First-principles data

Within DFT-r2SCAN, LiAgPbO3 in C2/m is found to have a magnetic moment of 0.00 μB/atom.
WO3 in I23 was studied in r2SCAN+D4, where its magnetic moment equals 0.00 μB/atom.
Within DFT-r2SCAN, ThTiSiO6 in Cm is found to have a formation energy of -3.41 eV/atom.
NaSr4N2I3 in R-3m was studied in DFT-HSE06, where its computed least direct gap equals 2.94 eV.
MnSnTe5 in I-4 was studied in r2SCAN+rVV10, where its magnetic moment equals 0.00 μB/atom.
Within DFT-r2SCAN, Zn2Ni3OsO8 in R-3m is found to have a density of 7.06 g/cm³, an energy above competing phases of 3 meV/atom, a cohesive energy of 4.71 eV/atom and a states at Fermi level of 0.26 per eV per atom.
Within r2SCAN+rVV10, S2Br2 in Aea2 is found to have a density of 3.26 g/cm³, an energy above competing phases of -22 meV/atom and a cohesive energy of 2.33 eV/atom.
Pb2V3O9 in P1 was studied in r2SCAN+U, where its computed least direct gap equals 1.52 eV.